Calculated properties

Q: What does PBEsol+DMFT at 600 K with a fixed double counting give for rhombohedral V3Mn4Ga (space group R-3m)?
A: The share of the density of states projected onto magnetic ions at the poorer gap edge in dynamical mean-field theory (0 if there is no gap or a wide band sets it) is 0.00 %.

Q: What does r²SCAN+U give for orthorhombic RuMoF6 (space group Imma)?
A: The average volume per atom is 19 Å3/atom.